Calculated properties

With LAK on r2SCAN geometries, we obtain for an O atom (bonded to 3 Ga at 1.83 to 1.95 Å) (the higher in coupling of 2 such) in non-crystalline Ga2O3 (defect-free quenched configuration #1) (remark: such values missed their lab check; a learned potential made the glass) a ¹⁷O quadrupole coupling constant (C_Q) of 4.10 MHz.